First-principles data

C₆H₁₀Ag₂I₂N₂S₂ (P1̄, triclinic); HSE06; theoretical bandgap 2.0 eV
C₂₀H₁₃N₃S (P1̄, triclinic); r2SCAN+rVV10 shifted to the HSE06 gap; long-wavelength limit of the optical refractive index n∞ 1.95; ε∞ 3.82; real refractive index (589 nm) 2.08; double refraction at long wavelengths 0.612; 589 nm birefringence 0.795; νd 8.4
Cs3NaHg2Cl8 (P-3m1); r2SCAN+rVV10; in-plane electron effective mass m*ab 0.55 mₑ; electron m* (∥ c) 0.69 mₑ
TiVC (P3m1); r²SCAN; resistivity–mean free path product along the worst axis 17.6 ×10⁻¹⁶ Ω m²; transport spin polarization -41 %
MnCoRbSe₃ (P2₁/m, monoclinic); r²SCAN; 3d-projected local density of states at the Fermi level per eV per cobalt atom 0.21; 3d-projected local density of states at the Fermi level per eV per manganese atom 0.19; 4p-projected local density of states at the Fermi level per eV per selenium atom 0.20
Al₇Cu₂Zr₃ (R3̄m, rhombohedral); r²SCAN; incompressibility 125 GPa
ZnAu₃Sr₆ (P2₁/m, monoclinic); r²SCAN; Drude plasma frequency 1.85 eV; Fermi-surface rms average of vF 2.67 ×10⁵ m/s; ρλ 42.7 ×10⁻¹⁶ Ω m²; ωp,min 1.54 eV; highest plasma frequency ωp in any direction 2.25 eV; product of bulk resistivity and mean free path (ρ0λ) along the optimal axis 30.9 ×10⁻¹⁶ Ω m²
SnGa₂Sc₅ (I4/mcm, tetragonal); r²SCAN; average Bader volume per Sc atom 14.0 Å^3; average Bader volume per Ga atom 29.7 Å^3; average Bader volume per Sn atom 41.5 Å^3
Al₃GaMn₄ (Pmmm, orthorhombic); r²SCAN; Al 3p electron count per atom (filled states) 2.5; mean energy of the filled aluminum 3p states measured from the Fermi level -3.72 eV
Al₁₁RhMg₁₇ (Cm, monoclinic); r²SCAN; Drude plasma frequency 3.45 eV; Fermi-surface rms average of vF 5.10 ×10⁵ m/s; ρλ 22.7 ×10⁻¹⁶ Ω m²; ωp,min 3.35 eV; highest plasma frequency ωp in any direction 3.59 eV; product of bulk resistivity and mean free path (ρ0λ) along the optimal axis 21.0 ×10⁻¹⁶ Ω m²
Sc3Cu (Cmcm); r²SCAN; Sc 3d electron count per atom (filled states) 1.9; mean energy of the filled scandium 3d states measured from the Fermi level -1.15 eV; Cu 3d electron count per atom (filled states) 9.6; mean energy of the filled copper 3d states measured from the Fermi level -3.58 eV
RhCaF₆ (R3̄, rhombohedral); r²SCAN; magnetic moment at the Rh site 0.59 Bohr magnetons; magnetic moment at the F site 0.04 Bohr magnetons
AlTlNa₂F₆ (R3, rhombohedral); r²SCAN; in-plane electron effective mass m*ab 1.0 mₑ; electron m* (∥ c) 0.78 mₑ
A15 W₃Si (Pm3̄n, cubic); r²SCAN; formation energy from the elements -0.1 eV per atom
MgCoF6 (P-31c); r2SCAN+U shifted to the HSE06 gap; long-wavelength limit of the optical refractive index n∞ 1.71; ε∞ 2.92; real refractive index (589 nm) 1.76; double refraction at long wavelengths 0.002; 589 nm birefringence 0.003; νd 18
In₅Pd₂La (Immm, orthorhombic); r²SCAN; formation energy from the elements -0.6 eV per atom
SnLaCsBr₆ (P312, trigonal); r2SCAN+rVV10; in-plane electron effective mass m*ab 25 mₑ; electron m* (∥ c) 44 mₑ
Ni₅FeTi₆ (P2/m, monoclinic); r²SCAN; average Bader volume per Ti atom 10.2 Å^3; average Bader volume per Fe atom 16.6 Å^3; average Bader volume per Ni atom 16.5 Å^3
Ag₂CuSe₂O₆ (C2/m, monoclinic); r2SCAN+rVV10 shifted to the HSE06 gap; long-wavelength limit of the optical refractive index n∞ 2.02; ε∞ 4.08; real refractive index (589 nm) 2.10; double refraction at long wavelengths 0.179; 589 nm birefringence 0.226; νd 14
TiCr₇O₁₂ (P1, triclinic); r2SCAN+U; average Bader volume per Cr atom 7.7 Å^3; average Bader volume per Ti atom 7.9 Å^3; average Bader volume per O atom 11.3 Å^3
InPt₂Mg (Pmm2, orthorhombic); r²SCAN; Pt 5d electron count per atom (filled states) 9.2; mean energy of the filled platinum 5d states measured from the Fermi level -3.44 eV; In 5s electron count per atom (filled states) 1.1; mean energy of the filled indium 5s states measured from the Fermi level -7.24 eV; In 5p electron count per atom (filled states) 2.5; mean energy of the filled indium 5p states measured from the Fermi level -4.43 eV
CdAl4S7 (Pmn21); r2SCAN+rVV10; volume per atom 25 Å3/atom
Fe₂NaRbI₈ (P3̄, trigonal); r2SCAN+U+rVV10; electron effective mass m* 13.00 mₑ
PbSnP₂O₈ (P2₁/c, monoclinic); r²SCAN; theoretical direct gap Eg^dir 4.77 eV; theoretical band gap with SOC 4.48 eV